First-principles data

[r2SCAN] BeCo2 (103) (I4/mmm): surface energy = 2.57 J m⁻²
[r2SCAN] NaCuMnSe2 (P3m1), (01-11) surface: surface energy = 0.34 J m⁻²
[r2SCAN] LuFe2CrO6 (R3), (01-12) surface: surface energy = 1.33 J m⁻²
[r2SCAN] Fe4Co3Ni (P2/m), (11-4) surface: surface energy = 2.47 J m⁻²
[r2SCAN+rVV10] ScMo2Co3Ge3 (Imm2), (100) surface, no spin: surface energy = 2.64 J m⁻²
[r2SCAN] Fe4YSi2 (130) (Pnnm): surface energy = 1.89 J m⁻²
[r2SCAN] In3Na (011) (Pnma): surface energy = 0.41 J m⁻²
[r2SCAN] Fe32AsSe8S23 (Cmm2), (001) surface: surface energy = 0.05 J m⁻²
[r2SCAN] Al11Ni12Si (11-20) (P-3m1), spin-unpolarized: surface energy = 1.70 J m⁻²
[r2SCAN+rVV10] KSbTeSe (110) (P21/m): surface energy = 0.27 J m⁻²
[r2SCAN] A15 GaNb3 (310): surface energy = 2.17 J m⁻²
[r2SCAN+rVV10] Hg4Po3Te (P-43m), (100) surface, another cut: surface energy = 0.84 J m⁻²
[r2SCAN+U] MnO (I-4m2), (100) surface: surface energy = 1.13 J m⁻²
[r2SCAN] Zr4V3CrAs4 (P21/m), (20-1) surface: surface energy = 1.90 J m⁻²
[r2SCAN] Zr3C2Sb (0001) (P63/mmc): surface energy = 1.49 J m⁻²
[r2SCAN] V8CuO20 (001) (P-1): surface energy = 0.20 J m⁻²
[r2SCAN] Cu2BaO2 (101) (I41/amd): surface energy = 0.84 J m⁻²
[r2SCAN] GaMn3Y2 (0001) (R-3m): surface energy = 1.35 J m⁻²
[r2SCAN] Zr3N (30-31) (P6322): surface energy = 2.08 J m⁻²
[r2SCAN] WNbAlMgN4 (01-13) (P3m1): surface energy = 2.62 J m⁻²
[r2SCAN+rVV10] Bi4In3ZnLi (10-10) (R3m): surface energy = 0.50 J m⁻²
[r2SCAN+rVV10] Fe2CuGeC2O4F12 (110) (C2/c) (remark: may be polar): surface energy = 0.50 J m⁻²
[r2SCAN] TiMn2Si (100) (P4/mmm): surface energy = 1.95 J m⁻²
[r2SCAN] MgZr2NbO3N3 (R3), (11-26) surface: surface energy = 1.67 J m⁻²
[r2SCAN+U] inverse spinel Fe2MnO4 (210) (P4122): surface energy = 1.22 J m⁻²
[r2SCAN] PtSc4Si4 (001) (C2/m): surface energy = 1.48 J m⁻²
[PBEsol] CoAc2N2 (101) (I4/mmm): surface energy = 1.29 J m⁻²
[r2SCAN] TiAlLaSrO6 (110) (F-43m): surface energy = 1.47 J m⁻²
[r2SCAN] Mn3Hf2Si (21-30) (P63/mmc): surface energy = 2.22 J m⁻²
[r2SCAN] Rb2KP (F-43m), (111) surface (remark: may be polar): surface energy = 0.27 J m⁻²
[r2SCAN] Ga6MgGeAs8 (100) (F-43m): surface energy = 0.84 J m⁻²
[r2SCAN] CsMgB3F12 (2-1-13) (R-3) (remark: perhaps lowered by a distortion): surface energy = 0.19 J m⁻²